formula	system	method	remark	result
hydroxylated rutile SnO2(110), with 4.7 terminal OH and 4.7 bridging OH per nm²	C atom (in C2H5Zn; bonded to 3 H and C) of the adsorbed product of the step O-H* + ZnEt2 → O-ZnEt* + C2H6, coverage 0.78 per nm²	r2SCAN+rVV10	the product may have lower forms	min. C-H bond distance 1.09 Å; largest bonded C–H distance 1.10 Å; d(C–C) 1.53 Å; z − z(top heavy atom of the adsorbate-free surface) 2.3 Å
bare aluminum (111) facet	etch step CH3Cl(g) → CH3 (on 1 Al) + Cl (on 1 Al) (CH3Cl breaking its C-Cl bond), 1.10 nm² slab cell	r2SCAN+rVV10	-	ZPE correction to Ea (from the adsorbed state) -0.10 eV; ZPE correction to ETS (referenced to separated reactants) -0.08 eV; ΔZPE_ads (before reaction) 0.02 eV; ZPVE correction to ΔE_rxn (product relative to separated reactants) -0.05 eV
polar orthorhombic (Pca21) Hf₀.₅Zr₀.₅O₂ with Ca on 3.12% of the cation sites and Ta on 6.25% of the cation sites	zero stress, one Zr₁₅Hf₁₄Ta₂CaO₆₄ SQS supercell, coherent switching, oxygen moving across the cation planes, Pbcm pathway	r²SCAN	the same calculation in r2SCAN+rVV10 missed its lab check; real films switch at far lower fields	intrinsic switching field from the maximum slope of the energy path, forward 16.9 MV/cm; intrinsic coercive field from the maximum slope of the switching path, backward 17.4 MV/cm
structurally distorted (100)-oriented cubic TaN with a bare surface	surface Ta atom (bonded to H and 5 N; 0.7 Å below the adsorbate-free surface's top heavy atom) beside intact adsorbed SiHMe3, coverage 0.65 × 10¹⁴ cm⁻²	RPBE ΔSCF on r2SCAN+rVV10 geometries	its lab check passed, but had no case like this; the thin slab distorts; the surface is metastable, as it has a lower form; the slab is probably too thin, so it may be 0.4 eV off; its calibration, in a metal, may not carry over; at best metastable, as a reacted form is lower	BE(Ta 4f7/2) relative to the Fermi edge with single-line experimental calibration 23.78 eV
aqueous-phase [Ba(C₂H₇O₇P₂)(H₂O)₆]+	dodecahedral, singlet, ligand bound by 2 phosphoryl O, protonated at alcohol O and phosphoryl O ×3; ligand, in any protonation state: 1-hydroxyethane-1,1-diphosphonate	B3LYP-D4/C-PCM with 12 explicit outer waters	-	average distance from barium to the bound phosphoryl oxygen 2.721 Å; d_avg(Ba–OH₂) 2.863 Å; number of H-bonds donated to outer-shell waters 9; number of HOH···solute hydrogen bonds from the outer waters 8
unsupported 8-cation-layer (101) slab cleaved from ferroelectric o-ZrO₂ (Pca21)	polar axis [001], coverage of 1 H₂O per 37 Å² on each face, with 1 H⁺ per 37 Å² shifted from the positive face to the negative face	LDA on r2SCAN+rVV10 geometries	not checked against measurements; the bare film is only metastable	H₂O adsorption energy per cell relative to the bare film (negative = favorable) -5.251 eV
amorphous In-Ga-Zn oxide (In:Ga:Zn = 2:1:3)	Zn atom (bonded to 4 O; 3.95 Å from the defect) at an O vacancy holding one H (charge +1; as H on metal; the missing O was bonded to 3 In; nearest metals In at 2.1 Å, In at 2.2 Å, In at 2.6 Å, Ga at 2.7 Å and Ga at 3.2 Å)	r²SCAN	such values missed their lab check; a learned potential made the glass	⁶⁷Zn C_Q 12.5 MHz; EFG tensor asymmetry 0.36
reactant complex of the gas-phase ligand exchange Ir(cod)Cp + AlH3 → IrH(cod) + AlH2Cp	singlet; cod: 1,5-cyclooctadiene	ωB97M-V//ωB97X-D3(BJ)	not checked against measurements	ΔH(298 K) relative to separated reactants -66.0 kJ mol⁻¹
O_i near the a-SiO₂/a-InGaZnO₄ interface	1.2 Å into the amorphous InGaZnO4 from interface 1, bonded to 1 In + 1 O at charge +2, bonded to 2 Ga + 1 In at charge -2	r²SCAN	one site in one model; includes a wider rearrangement of the stack; the defect moves or rebonds away from this site; not converged with the cell's size; the same calculation in HSE06 missed its lab check	spacing of the (q/q−1) and (q+1/q) charge transition levels, U_eff = ε(q/q−1) − ε(q+1/q), at q = +1 0.06 eV
product complex (PC) for the ligand exchange TaHI₄(g) + AlH₃(g) → TaH₂I₃(g) + AlH₂I(g)	spin multiplicity 1	PW6B95-D3(BJ)//ωB97X-D3(BJ)	not checked against measurements	ΔH(298 K) relative to separated reactants -136.8 kJ mol⁻¹
4H-silicon carbide	scandium–beryllium defect pair (Sc_Si–Be_Si), 4H polytype, charge 0, spin 1/2, on the quasi-cubic site of Si and the quasi-cubic site of Si, about C1 symmetry, nucleus: Sc with 5 C at 2.12 to 2.91 Å, part of the defect, 3.79 Å from the atom with the most spin	DD-PBE0 on HSE06 geometries	not checked against measurements; the sign means little, as η is near 1	eQV_zz/h at the ⁴⁵Sc nucleus -6.90 MHz
interstitial H near the interface of Al2SiO5 on GaN(0001)	0.3 Å into the GaN from interface 2, the N face, (000-1), of GaN against Al2SiO5, bonded to 1 N at charge +1, bonded to 1 Si at charge -1	HSE06	one site in one model; a metastable level; the H stays a proton, with its electrons on the stack's own atoms; this method missed its lab check	0/-1 trap level above the GaN valence band edge 2.40 eV; (0/-1) charge transition level below the CBM of GaN 0.81 eV; ε(0/-1) − E_VBM, a-Al₂SiO₅ 3.35 eV; depth of the (0/-1) defect level below the conduction band edge of amorphous Al₂SiO₅ 2.36 eV